Calculated properties

With HSE06 on r2SCAN geometries, we obtain for an O atom (bonded to 1 In, 1 Ga and 2 Zn at 1.84 to 2.46 Å) in non-crystalline InGaZnO₄ formed by cooling at 270 kelvin per picosecond (quenched, defect-free, sample ID 2) (remark: such values missed their lab check; a learned potential made the glass) a quadrupole coupling C_Q of ¹⁷O of 3.12 MHz.